Computed values

O interstitial at the (101)[010] symmetric tilt GB of θ-CuAl₂, 1.08 solute atoms per nm² by r2SCAN (remark: a lower structure of the clean boundary exists) => nearest-neighbour O–Al spacing (minimum) 1.84 Å, GB expansion along the plane normal, referenced to the clean GB 0.01 Å
NbAl₃ (I4/mmm, no. 139), diffusion of interstitial O, at the highest saddle for diffusion within the (001) plane, O next to 3 Al by r2SCAN => nearest O–Al separation 1.76 Å, O offset from the nearest ideal Al position 1.44 Å, jump length of O 1.55 Å
asymmetric 52.2° Σ75 (3 -4 0)/(2 -11 10) grain boundary of CsCl-type RuAl with interstitial oxygen, site ranked 90 of 127 from the most stable by a learned potential, 0.75 solute atoms per nm² by r2SCAN => nearest-neighbour O–Al spacing (minimum) 1.85 Å, O solute Bader net charge -1.44 e, Voronoi volume of the oxygen solute atom 8.7 Å³
Al (Fm-3m), Ru-O pair (Ru on Al's site and interstitial O), 108-site supercell, 2.23 Å apart, sharing no host neighbours, O beside 3 Al by r2SCAN => nearest O–Al separation 1.81 Å